Calculated properties

According to r2SCAN-D4//ωB97X-D3(BJ), the gas-phase dissociative electron attachment e⁻ + NbCl5(SMe2) → NbCl4(SMe2) + Cl⁻ (remark: not checked against measurements) has a thermochemical reaction threshold ΔE(0 K) of -0.48 eV. At the ωB97M-V//ωB97X-D3(BJ) level, the gas-phase dissociative electron attachment e⁻ + CrCpF → CrCp⁻ + F (remark: not checked against measurements) shows a thermochemical reaction threshold ΔE(0 K) of 4.88 eV.